bare bixbyite In2O3(111), surface In atom (bonded to 5 O; 0.9 Å below the adsorbate-free surface's top heavy atom) beside intact adsorbed MoF6, coverage 0.56 per nm² by r2SCAN ΔSCF on r2SCAN+rVV10 geometries (remark: its lab check passed, but had no case like this; partly dissociated, with a bond stretched by over 18%; its calibration, in a metal, may not carry over; at best metastable, as a reacted form is lower; a bond of the surface opens) => In 3d5/2 core ionization energy (relative to the vacuum level of the surface with no adsorbate, calibrated using one experimental peak) 449.43 eV